DFT results

IrPtGa2 (P4/mmm, No. 123) / r²SCAN / ratio of absorption cross-section to particle volume for a small sphere suspended in water at wavelengths of 400 to 700 nm: 17 μm²/μm³ / ratio of absorption cross-section to particle volume for a small sphere suspended in water at wavelengths of 700 to 1350 nm: 6.0 μm²/μm³
InGa4 (I4/mmm) / r²SCAN / ratio of absorption cross-section to particle volume for a small sphere suspended in water at wavelengths of 400 to 700 nm: 5.3 μm²/μm³ / ratio of absorption cross-section to particle volume for a small sphere suspended in water at wavelengths of 700 to 1350 nm: 1.9 μm²/μm³